* Y₃GaO₆ in Cmc2₁: HSE06 net magnetization 0.0 μ_B/atom